First-principles data

1. a-In–Ga–Zn–O with cation ratio In:Ga:Zn = 2:1:2, O atom (bonded to 1 In, 1 Ga and 1 Zn at 1.83 to 2.14 Å), quenched, defect-free, sample ID 2: r²SCAN (remark: such values missed their lab check; a learned potential made the glass) NQCC C_Q for ¹⁷O -3.37 MHz, EFG tensor asymmetry 0.77
2. β-Si3N4(0001) (6.0 NH2/nm², 6.0 NH/nm²), Cl atom (in Cl2Si; bonded to Si; one of 2 alike) of reacted SiCl2 (turned into Cl2H2NSi (with NH2 from the slab, on Si)), adsorbed at an areal density of 0.67/nm²: HSE06 ΔSCF on r2SCAN+rVV10 geometries (remark: not checked against measurements; other products may be lower) ΔBE(Cl 2p3/2) vs. Cl bonded to Si in SiCl2(g) -2.63 eV
3. oxidation of the Si–Si bond in the silicon cluster model Si(OH)3-SiH3 by ClO⁻ in aqueous solution, 3 additional explicit water molecules, 1 M etchant, single-step oxidation: ωB97M-V/SMD//B3LYP-D4 (remark: this method missed its lab check) Gibbs free energy barrier at 25 °C (largest rise from the reactants or any preceding minimum) 34.7 kJ/mol, log₁₀(k_TST/s⁻¹) per bond (25 °C, [etchant] = 1 M) 6.7, decimal logarithm of the second-order Eyring rate coefficient per bond in dm³ mol⁻¹ s⁻¹ at 25 °C and infinite dilution 6.7
4. CF3COOH on a-SiO2 with 2.1 OSiMe3 and 2.1 OH per nm², intact molecule, surface coverage 0.69 nm^-2: ωB97M-V//r2SCAN+rVV10 (remark: not checked against measurements; one small patch, and a learned potential made the glass; the surface is metastable, as it has a lower form; at best metastable, as a reacted form is lower in r2SCAN+rVV10) E_ads (negative for stable adsorption) -0.80 eV
5. Mo3B2 (P4/mbm): LAK (remark: not checked against measurements) spin-summed Fermi surface area 34.9 Å⁻², Fermi velocity averaged over the Fermi surface 6.20 ×10⁵ m/s, density of states at the Fermi level 0.448 states/(eV atom)
6. a-Al2O3 with an OH site density of 7.2 sites/nm², reaction O-H* + GeCl4 → O-GeCl3* + HCl, surface cell area 1.11 nm²: rev-vdW-DF2//r2SCAN+rVV10 (remark: r2SCAN+rVV10 missed its lab check on barriers; one patch of a glass that a learned potential made; the slab has a lower form) apparent activation energy relative to the separated reactants -0.52 eV
7. Hf2Si (dihafnium silicide) (No. 140), off-center O on Si's site: PBEsol + defect scattering theory (remark: not checked against measurements) orientationally averaged specific residual resistivity (dilute limit) 46.8 μΩ cm per at.%
8. rutile TiO2 (P42/mnm), vacancy of Ti, charge -1, spin 1/2, about C1 symmetry, nucleus: O with 1 O at 1.30 Å and 2 Ti at 2.14 to 2.37 Å, 1.3 Å from the atom with the most spin: DD-PBE0 on HSE06 geometries (remark: this charge is never the stable one; the state is in doubt) ¹⁷O isotropic hyperfine coupling constant -28.7 MHz, oxygen-17 anisotropic hyperfine constant b, defined by A∥ = a + 2b -68.2 MHz, ¹⁷O quadrupole coupling constant -13.7 MHz, local spin population from Voronoi analysis 0.391 electrons
9. cyclic adsorbate cyclo[C(CH3)N(CH3)SiHN(CH3)] on a Co(0001) slab: rev-vdW-DF2 Si–H bond length in the adsorbate 1.51 Å
10. O vacancy near the interface of SiO2 on Si3N4, d = 2.6 Å from interface 2 into a-SiO2, local coordination 2 × Si: HISS (remark: one site in one model; a metastable level in HSE06; not converged with the cell's size; the same calculation in HSE06 missed its lab check) (+2/+1) charge transition level above the a-Si3N4 VBM 1.69 eV
11. reaction Ir(EtCp)(cod)* → Ir(cyclo[C(CHCH3)CHCHCHCH])(cod)* + H* on Ir(211), cod: 1,5-cyclooctadiene: r2SCAN+rVV10//rev-vdW-DF2 (remark: the same calculation in rev-vdW-DF2 missed its lab check) barrier height from the adsorbed reactant to the transition state 0.70 eV, transition-state energy referenced to the vapor-phase reactant -4.44 eV
12. amorphous HfO2 with 6.7 OH per nm², surface Hf atom (bonded to 6 O, and to N of the adsorbate; 3.2 Å below the adsorbate-free surface's top heavy atom) beside intact adsorbed pyridine, coverage 0.84 per nm²: r2SCAN ΔSCF on r2SCAN+rVV10 geometries (remark: its lab check passed, but had no case like this; one small patch, and a learned potential made the glass; less sure for a transition metal in a compound) Hf 4f7/2 relative binding energy (substrate line set to zero) 0.25 eV, initial-state contribution to the Hf 4f7/2 core-level shift relative to the substrate peak 0.19 eV, Hf 4f7/2 final-state shift vs. the substrate line 0.06 eV
13. amorphous InGaZnO4 generated with a cooling rate of 270 K/ps, O atom (bonded to 2 Ga and 2 Zn; 3.20 Å from the defect) at an O vacancy holding two H (charge 0; as two H on metals; the missing O was bonded to 1 In, 1 Ga and 2 Zn; nearest metals Ga at 1.8 Å, Zn at 2.0 Å, In at 2.2 Å, Zn at 2.3 Å and In at 3.6 Å): LAK on r2SCAN geometries (remark: such values missed their lab check; a learned potential made the glass) NQCC C_Q for ¹⁷O 4.46 MHz
14. zinc-blende SiGe (No. 216), native Ge interstitial (Ge(i)), an ordered alloy, charge +1, spin 1/2, about Cs symmetry, nucleus: Ge with 4 Ge at 2.44 to 2.60 Å and 1 Si at 2.47 Å, part of the defect, 2.47 Å from the atom with the most spin: r2SCAN on HSE06 geometries (remark: this charge is never the stable one) local spin population from Voronoi analysis 0.042 electrons
15. adsorbed TaNCl3 on ε-TaN(10-11) (N termination): rev-vdW-DF2 (remark: this method missed its lab check) formation energy (reference phases: Ta(s), HCl(g), NH3(g), H2(g)) -7.22 eV
16. reaction Ru(EtCp)* → Ru* + (EtCp)* on Ru(10-11): optB88-vdW//rev-vdW-DF2 (remark: the same calculation in rev-vdW-DF2 missed its lab check; an earlier saddle may be higher; only an estimate, as no saddle converged) barrier height from the adsorbed reactant to the transition state 1.15 eV
17. gaseous SiO2⁻, doublet, anion of: silicon dioxide: ωB97X-D3(BJ) center–ligand internuclear distance R(Si–O) 1.552 Å, ∠O–Si–O 138 degrees
18. pristine RuAl (110) facet, surface Ru atom (bonded to H, 6 Al and 4 Ru; 0.1 Å above the adsorbate-free surface's top heavy atom) beside reacted EtSH (split into C2H5S (on Ru) and H (on Ru)), adsorbed at an areal density of 1.00/nm²: r2SCAN on r2SCAN+rVV10 geometries (remark: other products may be lower) Ru Bader charge (ground state) -1.67 e, Bader charge of Ru with the core hole (hole charge included) -1.52 e
19. Si(100)-(2×1), with one H on each dimer atom, etch step (*Si)2(*SiH)SiH + HBr(g) → (*Si)2(*SiH)SiBr + H2(g) (HBr replacing H), 1.18 nm² cell: RPBE//r2SCAN+rVV10 (remark: not checked against measurements) adsorption energy of the unreacted molecule (negative = exothermic) 0.14 eV, ΔE (separated reactants → separated products) -0.70 eV, ΔE from separated reactants to adsorbed products, prior to desorption -0.68 eV, desorption energy of the product molecule -0.03 eV
20. dissociation of adsorbed CH2CH(CH)O into adsorbed CH2CH(C)O and H on Rh(211): rev-vdW-DF2 (remark: not checked against measurements) energy change of the surface reaction, each species adsorbed on its own -0.44 eV
21. bare (010) surface of NiSi (space group Pnma, b < a and b < c), O atom (bonded to C, and to Si of the surface; accepting an H bond from O) of intact adsorbed acetylacetone (enol), adsorbed at an areal density of 0.89/nm²: PBEsol ΔSCF on r2SCAN+rVV10 geometries (remark: its lab check passed, but had no case like this; the thin slab distorts; the surface is metastable, as it has a lower form) O 1s core-level binding energy (CLBE, Fermi-level reference, aligned to one measured peak) 532.47 eV
22. HfAg (No. 129), DFT-r2SCAN optimised crystal structure: LAK G/A (ballistic) across (001) 0.377 ×10¹⁵ S/m², G/A (ballistic) across (100) 0.573 ×10¹⁵ S/m², G/A (ballistic) across (110) 0.552 ×10¹⁵ S/m², G/A (ballistic) across (101) 0.544 ×10¹⁵ S/m², G/A (ballistic) across (111) 0.538 ×10¹⁵ S/m²
23. HfAl (amorphous), melt-quenched, static structure: PBEsol + Kubo-Greenwood (remark: the same calculation in r2SCAN missed its lab check on glasses; a learned potential made the glass) residual resistivity 187 μΩ-cm
24. a-In–Ga–Zn–O with cation ratio In:Ga:Zn = 2:1:3, Zn atom (bonded to 4 O; to 5 O without the defect; 3.01 Å from the defect) at interstitial H (charge -1; as a hydroxyl; nearest metals Zn at 2.5 Å, Zn at 2.6 Å, In at 2.7 Å, In at 2.9 Å and Zn at 2.9 Å): r²SCAN (remark: such values missed their lab check; a learned potential made the glass; it may ionize in a larger cell; metals trap two of the electrons, and in HSE06 such forms are almost never as stable as charge +1) nuclear quadrupole coupling constant C_Q of ⁶⁷Zn -24.7 MHz, EFG tensor asymmetry 0.53
25. gamma-InSe (R3m), B on Se's site, on the 3a site with 3 In neighbours at a mean 2.65 Å: DD-RSH-CAM highest stable charge state 0.00 e, minimum stable charge q_min -1 e
26. substitutional Cl on Mo sites at the MoSi2(110)/TiN(111) interface (tetragonal MoSi2, Ti-terminated TiN), most energetically favourable site, 1 impurity atom per 0.71 nm², cell matching 4:9, misorientation 0.1°, strain on TiN 0.9%/0.6%: r²SCAN (remark: an idealized interface, with no sites tried inside the TiN) closest Cl-Si separation at the solute atom 2.29 Å, closest Cl-Ti separation at the solute atom 2.32 Å, atoms-in-molecules (AIM) charge of the Cl solute atom -0.93 e, μ_Hirshfeld(Cl solute) 0.00 μB, Voronoi cell volume of the Cl solute 15.5 Å3
27. amorphous In-Ga-Zn oxide (In:Ga:Zn = 3:1:2), O atom (bonded to 4 In at 2.15 to 2.30 Å), defect-free, quenched sample 4: r2SCAN with semicore states (remark: such values missed their lab check; a learned potential made the glass) NQCC C_Q for ¹⁷O -1.60 MHz
28. missing O atom near the interface of amorphous Al2O3 with amorphous InGaZnO4, in the amorphous InGaZnO4, 6.4 Å away from interface 1: TASK (remark: one site in one model; a metastable level in HSE06; the glass itself may hold the carrier; the same calculation in HSE06 missed its lab check) (+1/0) charge transition level above the a-InGaZnO4 VBM 1.68 eV
29. bare W(110) slab, reaction Mo(cht)(CO)3 → Mo(cht)(CO)2* + CO* (Mo(cht)(CO)3 = tricarbonyl(cycloheptatriene)molybdenum) at a full inhibitor layer of acetic acid (bound by AcOH → C2H3O2* + ½ H2; 7.4 per nm²), 1.48 nm² supercell, gas pressure 10 Pa: transition-state theory on rev-vdW-DF2//r2SCAN+rVV10 (remark: not checked against measurements; from a constrained structure, not a true saddle; the final products' energy is unknown; with estimated vibrations) common logarithm of the net per-site reaction rate in s⁻¹ at 150 °C, competition from other reactions ignored -77.3, common logarithm of the net per-site reaction rate in s⁻¹ at 250 °C, competition from other reactions ignored -63.4, common logarithm of the net per-site reaction rate in s⁻¹ at 350 °C, competition from other reactions ignored -53.9
30. CHCHCHCHCHCH* dissociation to 2 CHCHCH* on Cu(111): non-spin-polarized r2SCAN+rVV10//rev-vdW-DF2 (remark: the same calculation in rev-vdW-DF2 missed its lab check; these minima needn't be the lowest) forward activation energy from the local minimum immediately preceding the transition state 0.745 eV, transition-state energy relative to the local minimum just after it on the reaction path 0.103 eV
31. La on Hf's site in a stack of amorphous HfO2 between TiN(001) electrodes with 5.2 more O per nm², 2.9 Å from the outermost atomic plane of the electrode at interface 1, coordinated by 1 N and 7 O, 8.6×10¹³ cm⁻²: HSE06 (remark: one site in one model; includes a wider rearrangement of the stack; a hybrid's energy for a metal is a doubtful reference; not checked against measurements) energy of formation with respect to double hexagonal close-packed lanthanum and hexagonal close-packed hafnium, with the Fermi level set by the electrode -0.01 eV
32. L1_2-Al3Sc Σ5(210)[001] STGB with interstitial B, segregant areal density 0.89 nm^-2: r2SCAN + Landauer transport (remark: this method missed its lab check on pure metals' clean boundaries; may not be converged) added area-specific resistance vs. the undoped boundary 0.21 fΩ m², specific resistance 1.75 fΩ m², average probability of electron reflection 50.1 %, area-normalised Landauer conductance, G/A 0.2872 ×10¹⁵ S/m²